compound  space group  case  method  remark  result  measured
FeIn$_{2}$Ni$_{5}$Pt$_{8}$  Fmmm  -  GGA-PBEsol  -  ΔH$_{f}$ -0.21 eV/atom  -
Bi$_{2}$SeTe$_{2}$(010) surface  P2$_{1}$/m  6.5 Å thick film  GGA-PBEsol  doubtful: the cell's symmetry or starting geometry may have kept it from a lower structure  IP 4.95 eV  -
Hg$_{4}$MgSSe$_{2}$Te$_{2}$  Pm  -  LDA  -  theoretical band gap E$_{g}$ 0.00 eV  -
B$_{2}$MoNi  -  (001) film, thickness t ≈ 13 Å (ordered-cell indices), Ir substitution at the outermost Ni sites  GGA-PBEsol  -  WF 4.94 eV  -
Cr$_{2}$Ir  Fd$\bar{3}$m  neutral O interstitial defect (O$_{\mathrm{i}}$), 24-atom supercell, Ir-rich conditions  GGA-PBEsol  -  formation energy 0.97 eV  -
AsIn$_{6}$NP$_{4}$  R3  S on the P site (S$_{\mathrm{P}}$) (site 2 of 2), substituted fraction x = 1/8  PET-MAD-S 1.6 (machine-learned potential)  -  substitutional energy -0.57 eV  -
Cl$_{5}$Cs$_{2}$Ni  I4mm  -  LDA  doubtful: it includes the strain energy of another functional's geometry  ΔH$_{f}$ -1.47 eV/atom  -
CoNi$_{4}$Pd$_{2}$(11$\bar{2}$0) surface  R3m  5.1 Å thick film  GGA-PBEsol  -  average distance from each atom to its closest neighbor 2.403 angstrom; slab thickness between the outermost nuclei 4.148 angstrom; minimum distance between any two atoms 2.321 angstrom  -
orthorhombic CaO$_{3}$Ti  Pnma  Bi on the Ti site (Bi$_{\mathrm{Ti}}$), substituted fraction x = 1/8  RS-DDH  -  theoretical largest gap near E$_{F}$ 1.861 eV; theoretical HOMO-LUMO energy gap ΔE$_{HL}$ 0.000 eV  CaO3Ti (Pnma): band gap = 3.4 eV (n-type)
AuSbYb(10$\bar{1}$0) surface  P6$_{3}$mc  16.1 Å thick film  r²SCAN  4f levels left out  IP 4.16 eV  -
AuO(110) surface  P2$_{1}$/c  7.8 Å thick film  HISS  -  IP 7.44 eV  -
Br$_{2}$ClY  C2/m  Se on the Br site (Se$_{\mathrm{Br}}$), substituted fraction x = 1/16  GW (G0W0 from r2SCAN)  doubtful  theoretical largest gap near E$_{F}$ 3.120 eV  -
SeTi$_{2}$(100) surface  C2/m  20.6 Å thick film  LDA  doubtful: it includes the strain energy of another functional's geometry  specific surface energy 1.08 J m⁻²  -
Ba2PdPH  P21/m  (010) surface, 8.8 Å film  r²SCAN  -  CBM depth below vacuum 1.38 eV  -
Pd$_{2}$Si  P31m  Na on the Si site (Na$_{\mathrm{Si}}$) (site 2 of 2), substituted fraction x = 1/9  rMGGAC  -  density of states N(E) averaged over approximately E$_{F}$ ± 0.4 eV 0.287 states/eV per atom  -
O$_{6}$Sc$_{2}$SrTi  Pmn2$_{1}$  Y on the Sr site (Y$_{\mathrm{Sr}}$), substituted fraction x = 1/4  r²SCAN  -  substitutional energy -0.67 eV  -
CoRuP2  P21/m  (001) surface, 5.8 Å film  HSE06  doubtful: it includes the strain energy of another functional's geometry  specific surface energy 1.91 J m⁻²  -
Ag$_{6}$Al$_{6}$Ca  C2/m  neutral Ag monovacancy (V$_{\mathrm{Ag}}$) (site 2 of 3), relative to the pure elements, supercell of 26 atoms  r2SCAN+SOC  doubtful: it includes the strain energy of another functional's geometry  formation energy 0.91 eV  -
CN  Pnnm  (010) surface, 10.6 Å film  GGA-PBEsol  doubtful  WF 4.14 eV  -
La$_{3}$Te$_{4}$  I$\bar{4}$3d  -  r²SCAN  -  density of states N(E) averaged over approximately E$_{F}$ ± 0.4 eV 0.801 states/eV per atom  -
ScInMnMoO6  R3  -  LDA  -  magnetic moment 0.69 μB per atom  -
Te$_{2}$Zr(010) surface  C2/m  3.9 Å thick film  optB88-vdW  -  CBM depth below vacuum 4.69 eV  -
CdSnGeO4  Pmc21  Bi substituting for Ge, 1 in 4  GGA-PBEsol  -  lattice constant a 3.209 angstrom; b lattice parameter 9.757 angstrom; cell parameter along the c axis 6.042 angstrom; avg. dopant–NN distance (3 neighbors) 2.265 angstrom; per-atom volume change ΔV/V$_{0}$ 3.349 %  -
LaPdSb$_{2}$(100) surface  P4/nmm  4.5 Å thick film  PET-MAD-S 1.6 (machine-learned potential)  -  specific surface energy 0.72 J m⁻²  -
TaPd3  -  (10-10) film, about 14 Å thick ({10-10} on the underlying hexagonal axes)  GGA-PBEsol  -  WF 4.88 eV  -
CsPS$_{3}$  Immm  neutral S monovacancy (V$_{\mathrm{S}}$) (5-fold site), 40-atom simulation cell  r²SCAN  -  average displacement of first-nearest-neighbor atoms away from the defect site -0.170 angstrom; largest atomic shift in the host crystal 0.222 angstrom  -
Ge$_{6}$MoZr$_{2}$(001) surface  C222  13.7 Å thick film  GGA-PBEsol  -  specific surface energy 1.61 J m⁻²  -
K$_{2}$O$_{3}$Ti  Cmcm  Cs on the K site (Cs$_{\mathrm{K}}$), substituted fraction x = 1/12  optB88-vdW  -  theoretical largest gap near E$_{F}$ 3.625 eV; theoretical HOMO-LUMO energy gap ΔE$_{HL}$ 3.625 eV  -
Mn$_{3}$MoV$_{4}$  Im$\bar{3}$m  -  GGA-PBEsol  -  density of states N(E) averaged over approximately E$_{F}$ ± 0.4 eV 0.579 states/eV per atom; electron spin polarization in an energy window around E$_{F}$ -6.00 %; maximum site-projected spin moment 0.317 μB; enthalpy of mixing ΔH$_{mix}$ from the Pm$\bar{3}$m end members VMo and VMn 48.30 meV per atom  -
BiMnO$_{4}$  Cmmm  Cd on the Mn site (Cd$_{\mathrm{Mn}}$), substituted fraction x = 1/4  PBEsol+DMFT  -  maximum long-time d-shell magnetic moment in the paramagnetic phase 3.429 μB; maximum short-time (τ = 0) d-shell moment 3.590 μB  -
PtRh$_{2}$Ru(100) surface  I$\bar{4}$m2  3.8 Å thick film  HSE03  doubtful: it includes the strain energy of another functional's geometry  specific surface energy 2.60 J m⁻²  -
KRhSSe  C2/m  -  r²SCAN  doubtful  electron effective mass m* 0.59 m0  -